{"formula": "clean Ru(0001)", "case": "F atom (bonded to Mo, and to Ru of the surface; F-Mo 1.98 Å, F-surface Ru 2.15 Å; one of 3 alike) of intact adsorbed MoF6, 0.99 nm⁻² coverage", "xc": "PBEsol ΔSCF on r²SCAN+rVV10 geometries", "remark": "not checked against measurements; at best metastable, as a reacted form is lower", "F 1s CLS vs. Mo-bonded F in gas-phase MoF6 (WF of the adsorbate-free surface added) [eV]": -3.85}
{"formula": "HfO2, tetragonal, S.G. P42/nmc, 6.25% of cation sites occupied by Si", "case": "0% biaxial strain relative to the polar phase's (111) plane, lowest-energy orientation for this phase, one Hf30Si2O64 SQS cell", "xc": "PBEsol", "remark": "not checked against measurements; the tetragonal cell is distorted, and is tetragonal only on average", "mean high-frequency relative permittivity": 5.02}
{"formula": "gaseous Au(CO)", "case": "name: carbonylgold", "xc": "ωB97M-V//ωB97X-D3(BJ)", "energy of the relaxed cation relative to the cation at the neutral geometry [eV]": -0.36, "ΔE_relax (anion, neutral geometry → anion geometry) [eV]": -0.42}
{"formula": "interstitial H near the interface of Al2O3 on As-terminated In0.5Ga0.5As(001)", "case": "d = 1.2 Å into In0.5Ga0.5As from interface #2, lower As-term. In0.5Ga0.5As(001) face/Al2O3, CN = 1 (As) for q = +1, CN = 1 (As) for q = -1", "xc": "HSE06", "remark": "one site in one model; shallow levels aren't counted", "q (E_VBM ≤ E_F ≤ E_CBM, In0.5Ga0.5As) [e]": 1}